{"compound": "Si₃H₈(ads) → SiH₃SiH₂(ads) + SiH₃(ads) on HfSi(210) (Si termination, cell axes b < c < a)", "method": "harmonic transition-state theory on rev-vdW-DF2", "remark": "this method missed its lab check on barriers", "log10 of the fraction of gas-phase collisions with the surface that lead to reaction at 300 °C": 0.0}